PET-OMat-S (machine-learned potential) gives TiPtIn in P63/mmc a shear modulus (VRH average) of 36.86 GPa, a Hill-averaged Young's modulus of 101.3 GPa, a second-order elastic constant C<sub>11</sub> of 220.4 GPa, a second-order elastic constant C<sub>12</sub> of 148.0 GPa, a second-order elastic constant C<sub>13</sub> of 68.04 GPa and a second-order elastic constant C<sub>33</sub> of 208.9 GPa.